Computed values

- Sn solute at the Σ9(114)[1-10] STGB in bcc Mo, one impurity atom per 0.84 nm²: r2SCAN meta-GGA (remark: not checked against measurements) free surface segregation energy E_seg (bulk Mo substitutional reference, as-cleaved solute site, exothermic negative) -2.52 eV